{"compound": "Co4V3TaGe4", "space_group": "No. 2", "method": "HSE06", "DOS within ~0.4 eV of E_F [states/eV per atom]": 0.324}